HSE06 on r2SCAN geometries run on amorphous gallium zinc oxide with an atomic Ga:Zn ratio of 1:1, Ga atom (bonded to 4 O; 3.89 Å from the defect) at interstitial H (charge +1; as a hydroxyl; nearest metals Ga at 2.4 Å, Zn at 2.5 Å, Ga at 2.6 Å, Zn at 3.1 Å and Zn at 3.1 Å) (remark: such values missed their lab check; a learned potential made the glass; includes a lasting rearrangement of the glass) finished: ⁷¹Ga C_Q = -10.4 MHz
r2SCAN run on amorphous gallium zinc oxide with an atomic Ga:Zn ratio of 1:2, Ga atom (bonded to 4 O; to 5 O without the defect; 2.37 Å from the defect) at an O vacancy holding one H (charge +1; as H on metal; the missing O was bonded to 2 Ga and 1 Zn; nearest metals Ga at 2.1 Å, Zn at 2.3 Å, Ga at 2.4 Å, Ga at 3.0 Å and Zn at 3.2 Å) (remark: such values missed their lab check; a learned potential made the glass; includes a lasting rearrangement of the glass) finished: ⁷¹Ga C_Q = 31.7 MHz, quadrupolar asymmetry parameter ηQ = 0.18
LAK on r2SCAN geometries run on amorphous gallium zinc oxide with an atomic Ga:Zn ratio of 5:1, Ga atom (bonded to 5 O at 1.83 to 2.18 Å), quenched sample no. 4, free of defects (remark: such values missed their lab check; a learned potential made the glass) finished: ⁷¹Ga C_Q = -10.8 MHz
r2SCAN run on amorphous In-Ga oxide (In:Ga = 1:2), Ga atom (bonded to 5 O; to 4 O without the defect; 3.47 Å from the defect) at an O vacancy (charge +2; the missing O was bonded to 3 Ga; nearest metals Ga at 1.8 Å, Ga at 2.1 Å, Ga at 2.8 Å, In at 3.1 Å and Ga at 3.5 Å) (remark: such values missed their lab check; a learned potential made the glass) finished: ⁷¹Ga C_Q = -22.0 MHz, quadrupolar asymmetry parameter ηQ = 0.52
r2SCAN with semicore states run on amorphous indium gallium oxide with an atomic In:Ga ratio of 1:5, Ga atom (bonded to 4 O at 1.84 to 1.89 Å) (the highest in coupling of 3 such), quenched sample no. 3, free of defects (remark: such values missed their lab check; a learned potential made the glass) finished: ⁷¹Ga C_Q = 14.2 MHz
LAK on r2SCAN geometries run on a-InGaZnO (In:Ga:Zn = 1:4:1), Ga atom (bonded to 4 O; 2.62 Å from the defect) at interstitial H (charge -1; as H on metal; nearest metals Zn at 1.7 Å, Zn at 1.7 Å, Ga at 2.6 Å, Ga at 3.1 Å and In at 3.3 Å) (remark: such values missed their lab check; a learned potential made the glass; usually not the lowest form at this charge) finished: ⁷¹Ga C_Q = -15.1 MHz
LAK on r2SCAN geometries run on amorphous Ga₂O₃, Ga atom (bonded to 5 O at 1.86 to 2.01 Å), quenched sample no. 5, free of defects (remark: such values missed their lab check; a learned potential made the glass) finished: ⁷¹Ga C_Q = 17.6 MHz
HSE06 on r2SCAN geometries run on amorphous gallium zinc oxide with an atomic Ga:Zn ratio of 2:1, Ga atom (bonded to 4 O; 3.08 Å from the defect) at an O vacancy holding one H (charge +1; as H on metal; the missing O was bonded to 2 Ga and 1 Zn; nearest metals Ga at 1.7 Å, Zn at 2.0 Å, Ga at 2.5 Å, Zn at 2.9 Å and Ga at 3.1 Å) (remark: such values missed their lab check; a learned potential made the glass; includes a lasting rearrangement of the glass; the sign means little, as η is near 1) finished: ⁷¹Ga C_Q = 10.4 MHz